Simulation summary

aqueous cleavage of the Si-O bond of SiF-O at a corner of the prism Si6O9, on the edge between its two triangles, whose other corners bear H (a cluster model of SiO2) by water, microsolvated by 3 additional waters, in pure water, associative channel
functional: ωB97M-V/SMD//B3LYP-D4
remark: this method missed its lab check
electronic complexation energy (reactant complex minus separated reactants): -26.2 kJ mol⁻¹
Eel(TS1, Si-O formation) − Eel(separated reactants): -17.3 kJ mol⁻¹
electronic energy of intermediate 1 (adduct) referenced to the infinitely separated reactants: -26.5 kJ mol⁻¹
electronic energy of TS2 (H transfer) relative to the separated reactants: -2.4 kJ mol⁻¹
relative electronic energy of the second intermediate (adduct, separated reactants set to zero): -16.4 kJ mol⁻¹
E(TS3) − E(separated reactants) for the step with 2 H transfers: 11.9 kJ mol⁻¹

hafnia [Pca21, #29], V_O-C_O associate, charge +3, at a 3-fold site of O and a 4-fold site of O, C1 symmetry, local vibrational mode: the only one, mainly a stretch of O-C
functional: DFT-r2SCAN
kinetic energy distribution (KED) fraction for the C atom in the defect: 0.68
mode kinetic energy fraction on O at 1.41 Å from the defect's C: 0.30

gas-phase abstraction reaction of RhH(CO)4 with NH2 to give Rh(CO)4 and NH3
functional: r2SCAN-D4//ωB97X-D3(BJ)
remark: the same calculation in ωB97M-V missed its lab check on activation energies
Δ‡H at 298 K (doublet PES, referenced to separated reactants): -9.4 kJ mol⁻¹

amorphous In-Ga-Zn-O (In:Ga:Zn = 2:3:1), O atom (bonded to 2 Ga and 2 Zn; 3.09 Å from the defect) at interstitial H (charge +1; as a hydroxyl; nearest metals In at 2.5 Å, In at 2.6 Å, In at 2.8 Å, In at 2.9 Å and Ga at 3.1 Å)
functional: DFT-r2SCAN
remark: not checked against measurements; a learned potential made the glass; without the cell's charged background, about 0.2 eV higher per unit of positive charge; with the core hole its sign may differ
O 1s XPS binding energy shift (initial-state approximation) referenced to the mean of all O sites in the defect-free film: 0.62 eV
initial-state oxygen 1s core-electron binding energy minus that of the same atom without the defect: -0.02 eV

SiO2 on Si0.75Ge0.25(001) strained to Si, Si atom (bonded to 3 Si at 2.35 to 2.55 Å and 1 Ge at 2.47 Å; 2.1 Å from the defect's centre; 7.8 Å into the Si0.75Ge0.25 from the interface) at a Si vacancy (charge -2; 8.9 Å into the Si0.75Ge0.25 from the interface) in a stack
functional: r2SCAN ΔSCF on HSE06 geometries
remark: atoms' shifts narrowly missed their lab check; one small model of the interface; the alloy is an ordered stand-in; the frozen core made Si's shifts 12% too large in test molecules
Si 2p core-level shift relative to the same atom in the defect-free structure: -0.85 eV

O-covered Mo(110) (0.50 ML, threefold sites, 2×1), C atom (in C12H10Co2O6; bonded to O and Co; one of 5 alike) of reacted dicobalt hexacarbonyl tert-butylacetylene (rearranged), surface coverage 0.55 nm⁻²
functional: r2SCAN ΔSCF on r2SCAN+rVV10 geometries
remark: its lab check passed, but had no case like this; other products may be lower
C 1s binding energy (referenced to the Fermi level, calibrated to one measured line): 286.71 eV

•N≡Ga3 dangling bond with an added F, near the interface of Al2O3 on GaN(0001), depth 1.3 Å in the GaN, N-polar (000-1) face against Al2O3, interface 2
functional: DFT-r2SCAN
remark: one site in one model; the site was built around H, so may be tight; a lower structure may be missing; the passivant doesn't stay bonded at the defect; the defect moves or rebonds away from this site; its depth differs with its charge; not checked against measurements
F binding energy relative to the gas-phase atom (positive when bound, electron chemical potential at the GaN CBM): 3.59 eV

hydroxylated MgO(111), with 13.1 bridging OH per nm², C atom (in C5H7O2, which has no bond to the surface; bonded to 3 H and C; one of 2 alike) of reacted acetylacetone (enol) (split into C5H7O2 (with no bond to the surface) and H (on O)), coverage 1.09 per nm²
functional: r2SCAN ΔSCF on r2SCAN+rVV10 geometries
remark: not checked against measurements; other products may be lower
C 1s binding energy shift referenced to gas-phase 2,4-pentanedione (C bonded to 3 H and C), mean over 2 such atoms: -2.40 eV
initial-state part of the C 1s shift (relative to C bonded to 3 H and C in gaseous Hacac, a mean over 2 such atoms): -1.54 eV
final-state (screening) part of the C 1s shift (relative to C bonded to 3 H and C in gaseous Hacac, a mean over 2 such atoms): -0.86 eV

regular Si atom (as a self-trapping site) near the interface of SiO2 on the polar faces of 4H-SiC, interface 2 between 4H-SiC (C face, (000-1)) and amorphous SiO2, 5.3 Å into the SiO2, 4 O nearest neighbours
functional: HISS
remark: one site in one model; shallow levels aren't counted
q (stable for all EF in the 4H-SiC gap): 0.00 e

bare Ta(110), ordered monolayer of the thiol C6H5F9S (R-SH → RS* + ½ H2, R = 1H,1H,2H,2H-perfluorohexyl), 3.72 molecules per nm², 2 per cell
functional: rev-vdW-DF2
remark: this kind of calculation missed its lab check
monolayer thickness (top atom of the uncoated surface to top atom of the molecules, excluding H): 9.6 Å

AbA AbA-stacked MoSSe bilayer with the lower layer ordered Se-Mo-S and the upper layer S-Mo-Se, from the bottom, 2 GPa pressure applied perpendicular to the layers, first letter is the lowest site, anion sites in capitals
functional: HSE06-D3(BJ) on r2SCAN+rVV10 geometries
remark: not checked against measurements; sensitive to the layer spacing, which this method didn't relax
relative enthalpy ΔH with respect to AbA BcB stacking: 199.00 meV per unit cell

β-Si3N4(0001) bearing 6.0 NH2 groups and 6.0 NH groups per nm², reaction N-SiH2(NHtBu)* + NH2 → N-SiH2(NH2)* + NHtBu (ligand's substitution by a radical; following N-H* + SiH2(NHtBu)2 → N-SiH2(NHtBu)* + tBuNH2; the grafted Si is bonded to one NH of the surface), cell cross-section 1.50 nm² parallel to the surface
functional: rev-vdW-DF2//r2SCAN+rVV10
remark: not checked against measurements; the surface has already gained unpaired spins
pre-reaction adsorption energy, negative when bound: -0.51 eV

amorphous ternary oxide containing indium and gallium in a mole ratio of 1 to 2, O atom (neighbours Ga at 1.86 Å (which has 4 O), Ga at 1.87 Å (5 O), Ga at 1.91 Å (4 O); 3.06 Å from the defect) at an O vacancy (charge +2; the missing O was bonded to 2 Ga; nearest metals Ga at 1.9 Å, Ga at 2.7 Å, Ga at 2.8 Å, In at 2.8 Å and Ga at 3.1 Å), broadening of 1 eV, energy axis shifted so the ZnO peak matches experiment
functional: r2SCAN with half a core hole
remark: not checked against measurements; a learned potential made the glass
O K-edge XAS peak cross-section (1st of 3 peaks): 1.13 Mb
oxygen K-edge photoabsorption cross section at peak 2 of 3: 1.14 Mb
peak absorption cross section σ_peak at the oxygen K edge (3rd peak out of 3): 0.88 Mb

SiH2N(CH3)2 + HBr abstraction channel of the gas-phase Br + SiH3N(CH3)2 reaction
functional: r2SCAN-D4//ωB97X-D3(BJ)
ΔrH(298 K): -12.3 kJ mol⁻¹

GaN(10-10), clean surface, band of the antisymmetric Ga-N stretch of N bonded to three Ga and Mo (mixed with the Ga-N stretch of N bonded to three Ga and Mo; the 2nd highest in wavenumber of 3 such; one mode per cell) at the reacting site after the step MoO2Cl2 → MoO2Cl* + Cl*, cell covering 1.0 square nanometres
functional: r2SCAN+rVV10
remark: not checked against measurements; the product may have lower forms
infrared intensity I⊥ (per cell, field perpendicular to the surface plane): 22 km/mol

vapor-phase protolysis CuI + CH3CH(CH3)OH -> Cu(CH3CH(CH3)O) + HI
functional: collision-limit rate theory on r2SCAN-D4//ωB97X-D3(BJ)
remark: the same calculation in ωB97M-V missed its lab check on rates; no saddle was found, and the real rate may be far lower; the pair may be trapped as a complex
log10 of an upper limit on the rate constant (cm³ molecule⁻¹ s⁻¹) at 100 °C in the high-pressure limit: -30.6
log10 of an upper limit on the rate constant (cm³ molecule⁻¹ s⁻¹) at 200 °C in the high-pressure limit: -26.3
log10 of an upper limit on the rate constant (cm³ molecule⁻¹ s⁻¹) at 300 °C in the high-pressure limit: -23.5
log10 of an upper limit on the rate constant (cm³ molecule⁻¹ s⁻¹) at 400 °C in the high-pressure limit: -21.5

bare (001) surface of C54-TiSi2, C atom (bonded to 3 H and C; one of 4 alike) of intact adsorbed Hf(NEtMe)4, surface coverage 0.64 nm⁻²
functional: RPBE ΔSCF on r2SCAN+rVV10 geometries
remark: its lab check passed, but had no case like this; the thin slab distorts; the surface is metastable, as it has a lower form; the hole is probably overscreened in this small cell
C 1s binding energy (referenced to the Fermi level, calibrated to one measured line): 285.54 eV

ZrO2 [P42/nmc], cleavage on the (001) plane, tetragonal structure, cut between atomic planes 0.56 Å apart, with O outermost on both sides
functional: r2SCAN+rVV10 on r2SCAN geometries
remark: not checked against measurements
relaxed work of separation W_sep in the 1×1 surface cell (both surfaces combined): 3.29 J/m^2
sum of the unrelaxed surface energies of the two cleavage faces (γ1 + γ2): 3.60 J/m^2
ideal cleavage strength (rigid separation, estimated at the opening where the r2SCAN stress peaks): 26.2 GPa

bare GaAs (110) slab subjected to +3.0% in-plane strain, neutral Si atom on Ga's site, cell cross-section 1.44 nm² parallel to the surface
functional: HSE06-D3(BJ)//r2SCAN+rVV10
remark: r2SCAN+rVV10 missed its lab check; includes a rearrangement of the surface; its electronic state is in doubt
segregation energy from the sixth atomic layer to the third atomic layer, negative if favourable: -0.31 eV

zinc-blende CdTe [F-43m], I on Te's site, charge +1, atom: Cd with 3 Te at 2.79 to 2.80 Å and 1 I at 3.11 Å, 3.1 Å from the defect
functional: DFT-r2SCAN
QTAIM atomic charge of Cd in the ground state: 0.62 e
change in Cd Bader charge relative to the perfect crystal: 0.02 e

amorphous InGaZnO4, one Ar atom, at one cell's bottleneck, centred 0.75 Å from the nearest atom of the undisturbed glass, closest contact Ar to In 2.70 Å
functional: r2SCAN+rVV10
remark: not checked against measurements; a learned potential made the glass; bonds of the glass change; the gas only turns or shifts at the saddle; a lower path may be missing
percolation barrier for permeation through the glass, measured from the free gas: 4.35 eV
diffusion activation energy ED (maximum along the most favourable pathway through the glass, measured from the most stable site): 2.74 eV
ZPVE contribution to the permeation energy barrier: 0.03 eV

BHOC(CH3)(CHC(CH3)(O))* → BOC(CH3)(CHC(CH3)(O))* + H* on Pt(111)
functional: r2SCAN+rVV10//rev-vdW-DF2
remark: the same calculation in rev-vdW-DF2 missed its lab check; the saddle has no imaginary mode on a rigid slab
energy barrier for the surface reaction from the adsorbed initial state: 0.06 eV

BAs (F-43m) at 6.25% Si occupancy of the B site (2.3×10²¹ Si atoms per cm³), periodically doped with neutral impurities, r2SCAN cell parameters from before doping, excluding SOC
functional: TASK on r2SCAN geometries
remark: not checked against measurements
ratio of doped to pristine band group velocity at the Fermi level, with supercell folding corrected for: 0.99
unfolded spectral weight at the Fermi level: 97 %
fraction of the band's weight on silicon at the Fermi surface: 6.5 %
host band weight on the substitution site before doping (at the Fermi surface): 2.8 %

unsupported 6-cation-layer (010) slab cleaved from ferroelectric o-Hf0.5Zr0.5O2 (Pca21), P ∥ c, alternating Hf/Zr planes, 3 H2O(ads)/27 Å² on each face
functional: HSE06 on r2SCAN+rVV10 geometries
remark: not checked against measurements
E_form from bulk monoclinic P21/c and free molecular H2O at 0 K: -26.8 meV per cation